We ran r2SCAN+rVV10 on r2SCAN geometries on the recoil ejection of O from the surface of rearranged form of fluorinated β-Ga2O3(010), with terminal F and bridging F (kick 25° from the outward normal at a random open azimuth to the O atom, which has 3 O-Ga bonds to the surface and lies 1.75 Å below the highest atom, 1.37 nm² cell at 0 K) (remark: not checked against measurements) and found that its energy cost of removing a neutral oxygen atom with all atomic positions fixed is 8.09 eV. We ran r2SCAN ΔSCF on a Ga atom (with a share of the trapped electrons; neighbours O at 1.94, 1.98, 2.04 and 2.10 Å; nearest metal Ga at 2.55 Å; 1.72 Å from the defect) at an O vacancy (charge 0; the missing O was bonded to 3 Ga; nearest metals Ga at 1.4 Å, Ga at 1.7 Å, Ga at 2.8 Å, Ga at 3.1 Å and Ga at 3.3 Å) in amorphous In-Ga oxide (In:Ga = 1:5) (remark: not checked against measurements; a learned potential made the glass; includes a lasting rearrangement of the glass) and found that its ΔBE(Ga 2p) relative to the Ga mean in the defect-free film is -0.26 eV. We ran PBEsol on the band of the Mo-Cl stretch of Cl bonded to Mo (mixed with the skeletal bend at Mo bonded to Cl and three O; one mode per cell) at the reacting site after the step O-H* + MoO2Cl2 → O-MoO2Cl* + HCl on Si0.5Ge0.5(100) dimer row with OH on Si and H on Ge in every dimer, alternating side to side (1.2 nm² cell) (remark: one random arrangement of the alloy; the product may have lower forms) and found that its mean bond length ⟨r⟩ of the stretching bonds is 2.245 Å. When the band of the skeletal bend at CH bonded to two C and Ru (mixed with the antisymmetric Ru-C stretch of CH bonded to two C and Ru; the lower in wavenumber of 2 such; 2 modes per cell) at the reacting site after the step RuCp2 → Ru(C5H5)* + C5H5* on Al(111) with no preadsorbed species (1.1 nm² cell) is calculated with PBEsol (remark: not checked against measurements; the product may have lower forms), the absolute IR intensity A per cell (E-field perpendicular to the surface) is 0.0 km/mol. When the reaction Rh(acac)(cod)* → Rh(acac)* + cod* on Rh(211) precovered with 11.2 B per nm² (1.78 nm² cell, acac: acetylacetonate, cod: 1,5-cyclooctadiene) is calculated with RPBE//rev-vdW-DF2 (remark: the barrier may be far too high, as the path may not begin at the reactant's lowest pose; DFT didn't follow the whole path), the Ea,app (from the gas-phase reactant) is 1.22 eV. When Si-O bond breaking by HF2⁻(aq) in SiO2 modeled as a Si(OH)2F-OSi(OH)3 cluster (4 further explicit waters, etchant at 1 mol/L, associative path) is calculated with ωB97M-V/SMD//B3LYP-D4 (remark: this method missed its lab check), the electronic energy change on forming the reactant complex from the isolated reactants is -83.2 kJ mol⁻¹, the Eel(TS1) − Eel(separated reactants) for Si–F bond formation with H transfer is -57.6 kJ mol⁻¹, the ΔEel(separated reactants → intermediate adduct) is -81.7 kJ mol⁻¹ and the electronic energy of the post-reaction complex with respect to the separated reactants is -104.9 kJ mol⁻¹. We ran transition-state theory on RPBE with r2SCAN+rVV10's prefactor on Zn/Mg(0001) (single adatom) (remark: the same calculation in r2SCAN+rVV10 missed its lab check on barriers; only a scale, as the barrier is under 3 kT) and found that its surface-diffusion hop rate per path, lowest-barrier direction, 25 °C is 3.4e+11 s⁻¹, its surface-diffusion hop rate per path, lowest-barrier direction, 100 °C is 4.6e+11 s⁻¹, its surface-diffusion hop rate per path, lowest-barrier direction, 250 °C is 6.6e+11 s⁻¹ and its surface-diffusion hop rate per path, lowest-barrier direction, 400 °C is 8.1e+11 s⁻¹. When the elementary step *Si3H8 → *SiH3SiH2SiH2 + *H on Si-terminated C54-TiSi2(111) in the presence of 1.7 preadsorbed C6H6 per nm² (1.82 nm² cell) is calculated with optB88-vdW//rev-vdW-DF2 (remark: the same calculation in rev-vdW-DF2 missed its lab check on clean surfaces' barriers; the saddle is mainly another motion than the bond's breaking; the clean surface's cell may differ in width), the ΔΔE_TS (covered − clean, each vs. gas phase) is -0.47 eV. When gas-phase protolytic ligand exchange between TiBr4 and CH3C(O)OH forming Ti(CH3C(O)O)Br3 and HBr is calculated with transition-state theory with Eckart tunneling on ωB97M-V//ωB97X-D3(BJ) (remark: this method missed its lab check on rates), the log10 k at 100 °C (high-pressure limit, k in cm³ molecule⁻¹ s⁻¹) is -15.4, the log10 k at 200 °C (high-pressure limit, k in cm³ molecule⁻¹ s⁻¹) is -15.1, the log10 k at 300 °C (high-pressure limit, k in cm³ molecule⁻¹ s⁻¹) is -14.9 and the log10 k at 400 °C (high-pressure limit, k in cm³ molecule⁻¹ s⁻¹) is -14.7. When the nearest metal to an H on metal at interstitial H (charge -1) in amorphous In-Ga-Zn oxide (In:Ga:Zn = 3:1:1) is calculated with r2SCAN ΔSCF (remark: not checked against measurements; a learned potential made the glass; some sites include a lasting rearrangement of the glass; most sites probably have a lower form), the dispersion (1 s.d.) of zinc 2p core-level shifts among the 11 such sites occupied by zinc is 0.15 eV. When the aqueous cleavage of the Si-Si bond of SiH(SiH3)2-SiH3 (a cluster model of silicon) by F⁻ (4 further explicit waters, etchant at 1 mol/L, associative path) is calculated with r2SCAN-D4/SMD//B3LYP-D4 (remark: this method missed its lab check), the G(reactant complex) − G(separated reactants) at 25 °C is 26.5 kJ mol⁻¹, the Gibbs free energy of the first transition state (Si-F bond formation) relative to the separated reactants at 25 °C is 61.7 kJ mol⁻¹, the G(first intermediate, adduct) − G(separated reactants) at 25 °C is 55.4 kJ mol⁻¹, the Gibbs free energy of the second intermediate (bond cleaved, new group on the central atom) relative to the separated reactants at 25 °C is 109.7 kJ mol⁻¹, the Gibbs free energy of intermediate 3 (bond cleaved, new group on the central atom) relative to the separated reactants at 25 °C is 114.2 kJ mol⁻¹ and the ΔG(isolated reactants → H-transfer TS4) at 25 °C is 106.9 kJ mol⁻¹. We ran r2SCAN-D4/SMD//B3LYP-D4 on H3PO4-mediated Ti–O bond scission in the TiO2 model cluster Ti(OH)3-OTi(OH)3 in water (4 further explicit waters, etchant at 1 mol/L, a path on which the metal first binds the new group) (remark: this method missed its lab check; the change with temperature is unreliable; a lower path may exist; the metal has fewer neighbors than in many solids, so may react far more easily than its film; the metal may hold too few waters; ωB97M-V's barriers on metals are below measured ones; forms with a further bridge, which can be much lower, were left out) and found that its log10 of the reaction rate per bond in 1/s from the Eyring equation at 80 °C with 1 M etchant is 5.4 and its log10 of the reaction rate per bond in 1/s from the Eyring equation at 160 °C with 1 M etchant is 6.8.